[PBE+U] Cr6ReO12 [R-3]: a-axis lattice constant = 9.179 Å, c = 8.255 Å